Within rev-vdW-DF2, Al(C2H5)Br* on Al-terminated Al3Ti(110) is found to have a C-C bond length within the adsorbate of 1.54 Å. Within HSE06 on r²SCAN geometries, an extra Rh atom in amorphous SiO2 (charge +1, Fermi level at mid-gap, mean over cells' lowest sites) (remark: not checked against measurements; a learned potential made the glass) is found to have a solution energy (against a free Rh atom) of -1.61 eV. interstitial H in amorphous In-Zn-O with an In/Zn atomic ratio of 1/1 (charge state +1, H forms a hydroxyl on an O with one Zn (2.03 Å) and two In neighbours (2.27, 2.55 Å), nearest other O 1.62 Å from H) was studied in r2SCAN meta-GGA (remark: a learned potential made the glass; this method's wavenumbers just missed their lab check), where its harmonic O-H stretch wavenumber equals 3104 cm-1, its O-H bond length equals 0.993 Å and its Bader charge of H equals 0.61 e. Within r²SCAN on r²SCAN+rVV10 geometries, Y_Hf–V_O complex at the 180° (100) domain wall in orthorhombic Pca2_1 Hf0.5Zr0.5O2 (tetragonal distortion pattern reversed, polar layers aligned, cation layers alternating along c, charge state +1, defect pair at (0, 0, 0) and (-0.25, -0.25, -0.25) in the nonpolar parent cell, 3-fold coordinated O site, wall area 51 Å² per pair) (remark: not checked against measurements; uncorrected for its images' field, which can attract the wall; the defect changes its form as the wall passes) is found to have a size of its energy difference between the two domains of 0.761 eV. He/1H-MoS2 (one He atom, free-standing monolayer, one top-side V_S) (at the transition state for permeation) was studied in r²SCAN+rVV10, where its harmonic wavenumber of the guest with the sheet held still (highest mode) equals 878 cm-1, its harmonic wavenumber of the guest with the sheet held still (2nd highest mode) equals 809 cm-1 and its imaginary wavenumber along the path with the sheet held still equals 251 cm-1. Within HSE06 hybrid DFT, interstitial C near the interface of SiO2 on 4H-SiC(11-20) (0.9 Å into the amorphous SiO2 from interface 1, bonded to 1 C + 2 Si at charge +2, bonded to 1 C + 2 Si at charge -2, Fermi level at the VBM of 4H-SiC, against graphite) (remark: one site in one model; not checked against measurements) is found to have a formation energy (charge +1) of 3.30 eV. the Mn-for-Ti substitution complexed with V_O at a tetragonal PbTiO3 180° DW (wall plane (100)) (with a and b clamped to SrTiO3, charge 0, defect at (0.5, 0.5, 0.5) and (0.5, 0.5, 0) of the non-polar parent's cell, one defect per 65 Å² of wall) was studied in r²SCAN+rVV10, where its shortest bond of Mn (at its best place at the wall) equals 2.03 Å, its Bader charge of Mn (at its best place at the wall) equals 1.52 e, its magnetic moment of Mn (at its best place at the wall) equals 4.32 μB, its shortest bond of Mn (in its preferred domain) equals 2.03 Å, its Bader charge of Mn (in its preferred domain) equals 1.50 e and its magnetic moment of Mn (in its preferred domain) equals 4.36 μB. the reaction Ti(N(CH3)2)4(g) + 4 SiH3Cl(g) → TiSi2(s) + 4 CH3NCH2(g) + 2 SiCl2(g) + 8 H2(g) was studied in RPBE//rev-vdW-DF2 (remark: this method missed its lab check, putting depositions too far uphill), where its electronic reaction energy equals 6.54 eV, its reaction free energy with each gas at 1 bar (200 °C) equals 0.05 eV, its reaction free energy with each gas at 1 bar (300 °C) equals -1.10 eV and its reaction free energy with each gas at 1 bar (400 °C) equals -2.26 eV. Within CCSD(T)//ωB97X-D3(BJ), the electron-impact fragmentation of XeF2 gas into the cation XeF⁺ and the atomic anion F⁻ (remark: not checked against measurements) is found to have a thermochemical threshold energy at 0 K of 9.44 eV. A free-standing 0.76 nm thick (111) film of CoSi (P213) (12 atomic layers, unlike faces with the top one Co-terminated and cut 0.71 Å above the next Si layer) was studied in PBEsol on rescaled r²SCAN geometries (remark: functionals differ widely on its moments), where its density of states at the Fermi level equals 0.770 states/(eV atom). Within HSE06 ΔSCF on r²SCAN geometries, an In atom (with a share of the trapped electrons; neighbours O at 2.14, 2.22, 2.24, 2.41 and 2.47 Å; nearest metal Zn at 2.61 Å; 2.01 Å from the defect) at an O vacancy holding one H (charge -1; as H on metal; the missing O was bonded to 3 In and 1 Zn; nearest metals Zn at 1.7 Å, In at 2.0 Å, In at 2.3 Å, In at 2.3 Å and Zn at 3.0 Å) in am-InGaZnO4 (remark: not checked against measurements; a learned potential made the glass; it may ionize in a larger cell; metals trap two of the electrons, and in HSE06 such forms are almost never as stable as charge +1; without the cell's charged background, about 0.2 eV higher per unit of positive charge) is found to have a core-level In 3d binding-energy shift (relative to its element's mean in the defect-free film) of -0.87 eV. Within r²SCAN+rVV10, Pca2₁ HfO2 with 6.25% Ca on cation sites, compensated by vacancies on 3.12% of O sites (stress-free, Hf30Ca2O62 SQS supercell, one configuration) (remark: not checked against measurements) is found to have a mean optical permittivity of 4.61. Within a collision-limit estimate on PBE0-D3(BJ), the gas-phase reaction TaF5(thf) → TaF5 + THF (thf: tetrahydrofuran) (remark: not checked against measurements) is found to have a log10 of an upper bound on the high-pressure rate constant in s⁻¹ (200 °C) of 6.1, a log10 of an upper bound on the high-pressure rate constant in s⁻¹ (300 °C) of 8.2 and a log10 of an upper bound on the high-pressure rate constant in s⁻¹ (400 °C) of 9.7. Within rev-vdW-DF2, SiH2OC(CH3)(CHC(CH3)(O)) adsorbed on Ni/Si-terminated NiSi(010) (axes b < a < c) (remark: some starts fell apart, so it may be short-lived) is found to have a longest C-C bond length within the adsorbate of 1.53 Å, a longest C-O bond length within the adsorbate of 1.55 Å, a O-Si bond length within the adsorbate of 1.88 Å and a longest Si-H bond length within the adsorbate of 1.72 Å. the reaction COH* → CO* + H* on Sc/Si-terminated ScSi(010) (axes c < a < b) was studied in harmonic transition-state theory on r²SCAN+rVV10//rev-vdW-DF2 (remark: the same calculation in rev-vdW-DF2 missed its lab check on barriers; the program warned about an electronic state), where its log10 of the forward rate constant in s⁻¹ (200 °C) equals 7.6, its log10 of the forward rate constant in s⁻¹ (300 °C) equals 8.5, its log10 of the forward rate constant in s⁻¹ (400 °C) equals 9.1 and its log10 of the backward rate constant in s⁻¹ (300 °C, per site at unit coverages) equals -4.7. Within TASK on r²SCAN+rVV10 geometries, 2H-MoS2 (P63/mmc) with V on 12.5% of the Mo sites (2.3×10²¹ cm⁻³) (bulk layered crystal, periodic array of neutral dopants, at the undoped r2SCAN+rVV10 lattice, no spin-orbit coupling) (remark: the same calculation in HSE06 missed its lab check; the band is ill-defined at some k-points) is found to have an optical effective mass of the holes of 0.945 m_e and a unscreened plasma energy of 1.83 eV. Within transition-state theory on r²SCAN+rVV10, the reaction HfCp(NMe2)3 → Hf(C5H5)(NMe2)2* + NMe2* (HfCp(NMe2)3 = (cyclopentadienyl)tris(dimethylamido)hafnium) at a full inhibitor layer of C6H6 (bound by C6H6 → C6H6*; 2.5 per nm²) on Ru(0001) (clean surface) (cell footprint 1.57 nm², gas pressure set to 10 Pa) (remark: not checked against measurements; includes a rearrangement of the surface; the inhibitors move aside, over an unknown barrier; the product can fall back, so it assumes a further step that takes 1 s; with estimated vibrations) is found to have a log10 of the net rate per site in s⁻¹, ignoring competing reactions (150 °C) of -38.5, a log10 of the net rate per site in s⁻¹, ignoring competing reactions (250 °C) of -35.1 and a log10 of the net rate per site in s⁻¹, ignoring competing reactions (350 °C) of -32.7. Within r²SCAN + T-matrix and Boltzmann transport, a vacant P lattice site in zinc-blende aluminum phosphide (charge state +3, free-carrier scattering neglected) (remark: this method missed its lab check on dopants that give free carriers; the defect's scattering is probably a little low; a lower structure may have been missed; this charge state may not be the stable one) is found to have a threshold defect concentration (lowering the lattice thermal conductivity at 300 K by 10%) of 3.4e+18 cm⁻³ and a threshold defect concentration (lowering the lattice thermal conductivity at 300 K by 50%) of 4.2e+19 cm⁻³. Within PBE0-D3(BJ)//ωB97X-D3(BJ), the gas-phase dissociative ionization e⁻ + InBr3(NHMe2) → InBr3⁺ + HNMe2 + 2 e⁻ (remark: not checked against measurements) is found to have a thermochemical threshold energy at 0 K of 11.42 eV. An O atom (bonded to 1 In, 1 Ga and 1 Zn at 1.86 to 2.13 Å) in amorphous In-Ga-Zn oxide (In:Ga:Zn = 3:1:2) (defect-free, quenched sample 1) was studied in r2SCAN meta-GGA (remark: such values missed their lab check; a learned potential made the glass), where its quadrupole coupling C_Q of ¹⁷O equals 3.85 MHz and its field-gradient asymmetry η equals 0.77. Within unimolecular rate theory on ωB97M-V//PBE0-D3(BJ), gaseous BF3 (p = 10 Pa, p(N2) = 100 Pa) (remark: this method missed its lab check on main-group rates) is found to have a log10 of an upper bound on the total one-step unimolecular decomposition rate in s⁻¹ (100 °C) of -85.4, a log10 of an upper bound on the total one-step unimolecular decomposition rate in s⁻¹ (200 °C) of -64.6, a log10 of an upper bound on the total one-step unimolecular decomposition rate in s⁻¹ (300 °C) of -51.0 and a log10 of an upper bound on the total one-step unimolecular decomposition rate in s⁻¹ (400 °C) of -41.6. An O atom (bonded to 3 In and 1 Zn; 3.10 Å from the defect) at an O vacancy holding one H (charge +1; as H on metal; the missing O was bonded to 3 In; nearest metals In at 2.1 Å, In at 2.1 Å, In at 2.6 Å, In at 3.3 Å and Zn at 3.5 Å) in amorphous In-Ga-Zn oxide (In:Ga:Zn = 2:1:2) was studied in r2SCAN meta-GGA (remark: not checked against measurements; a learned potential made the glass; without the cell's charged background, about 0.2 eV higher per unit of positive charge; with the core hole its sign may differ), where its initial-state O 1s binding-energy shift (relative to its element's mean in the defect-free film) equals 0.19 eV and its initial-state O 1s binding-energy shift (relative to the same atom without the defect) equals 0.07 eV. the aqueous cleavage of the Si-H bond of Si(SiH3)(OH)2-H (a cluster model of silicon) by HF2⁻ (3 further explicit waters, etchant at 1 mol/L, associative path) was studied in PBE0-D3(BJ)/SMD//B3LYP-D4 (remark: this method missed its lab check; the change with temperature is unreliable), where its log10 of the Eyring rate per bond in s⁻¹ (80 °C, 1 mol/L of etchant) equals 3.9. A C atom (in C2H3O2, which has no bond to the surface; bonded to 3 H and C) of reacted acetic acid (split into C2H3O2 (with no bond to the surface) and H (on N)) on AlN(0001) with NH2 (θ = 3/4) and NH3 (θ = 1/4) coadsorbed on separate top-layer Al atoms (surface coverage 1.00 nm⁻²) was studied in r²SCAN ΔSCF on r²SCAN+rVV10 geometries (remark: not checked against measurements; the slab has an unscreened polarization field; other products may be lower), where its core-level C 1s binding-energy shift (relative to C bonded to 3 H and C in gaseous AcOH) equals -2.83 eV, its initial-state part of the C 1s shift (relative to C bonded to 3 H and C in gaseous AcOH) equals -1.78 eV and its final-state (screening) part of the C 1s shift (relative to C bonded to 3 H and C in gaseous AcOH) equals -1.05 eV. copper germanium sulfide (Imm2) (geometry optimized at the r²SCAN level, axis convention a < c < b) was studied in DFT (PBEsol) (remark: its Fermi surface is small, so slight doping could change this greatly; it has a gap, or nearly one, in some functional, so may be no metal), where its product ρλ of resistivity and mean free path (constant mean free path, along a) equals 98.1 ×10⁻¹⁶ Ω m², its product ρλ of resistivity and mean free path (constant mean free path, along b) equals 458 ×10⁻¹⁶ Ω m², its product ρλ of resistivity and mean free path (constant mean free path, along c) equals 306 ×10⁻¹⁶ Ω m² and its product ρλ of resistivity and mean free path (constant mean free path, from the conductivity's mean over directions) equals 192 ×10⁻¹⁶ Ω m². Within CCSD(T)//PBE0-D3(BJ), the gas-phase reaction TaCl5 → TaCl4 + Cl is found to have a bond dissociation enthalpy at 298 K of 346.9 kJ/mol. Within DFT (PBEsol), perovskite SrTiO3:Sn (1 Sn_Ti per 8 f.u.) (stress-free, space group R3, pseudocubic axes a ≤ b ≤ c) (remark: the same calculation in r2SCAN+rVV10 missed its lab check; the cell is polar, so this may be a frozen ferroelectric's response; omits the quantum motion that keeps real SrTiO3 non-polar) is found to have a soft-mode frequency along a of 127 cm-1, a soft-mode frequency along b of 127 cm-1, a soft-mode frequency along c of 127 cm-1, a soft-mode share of the ionic permittivity along a of 0.18, a soft-mode share of the ionic permittivity along b of 0.18 and a soft-mode share of the ionic permittivity along c of 0.18. SiI3OC(CH3)(CHC(CH3)(O))* → acac* + SiI3* on the Si-terminated IrSi(011) surface (b < a < c) (acac: acetylacetonate) was studied in r²SCAN+rVV10//rev-vdW-DF2 (remark: the same calculation in rev-vdW-DF2 missed its lab check; only an estimate, as no saddle converged; further bonds break past the saddle), where its energy of the transition state relative to the gas-phase reactant equals -1.90 eV. Within r²SCAN+rVV10, ruthenium cluster containing 5 atoms, supported on iridium(111) (most stable structure located, not reacted with the substrate) (remark: this method missed its lab check) is found to have a binding energy per atom against isolated adatoms (positive if bound) of 0.59 eV, an energy to detach one atom as an isolated adatom of 0.92 eV, an energy per atom relative to the bulk metal of 1.13 eV, a binding energy per atom against free atoms (positive if bound) of 5.54 eV and an energy to split into adsorbed clusters of 3 and 2 atoms of 1.34 eV. The band of the bend of OH bonded to Si (the lower in wavenumber of 2 such; one mode per cell) at the reacting site after the step O-H* + O-SiMe2(NMe2)* → (O)2SiMe2* + HNMe2 (earlier: SiMe2(NMe2)2 binds at O-H and loses NMe2 as HNMe2) on a-SiO2 with 4.1 surface OH sites per nm² (in-plane cell area of 1.5 nm²) was studied in rev-vdW-DF2 (remark: not checked against measurements; one small patch, and a learned potential made the glass; the product may have lower forms), where its infrared intensity (per cell, field normal to the surface) equals 46 km/mol. Within LAK on r²SCAN geometries, an O atom (bonded to 1 Ga and 3 Zn at 1.89 to 2.06 Å) in Ga-Zn-O in the amorphous phase (Ga:Zn at. ratio 1:5) (pristine, quenched model 2) (remark: such values missed their lab check; a learned potential made the glass) is found to have a quadrupole coupling C_Q of ¹⁷O of 2.05 MHz. Within ωB97M-V//ωB97X-D3(BJ), the gas-phase dissociation InMeF(dmp)⁺ → InF(dmp) + CH3⁺ (dmp: 3-dimethylaminopropyl) (remark: not checked against measurements) is found to have a dissociation energy at 0 K of 4.82 eV.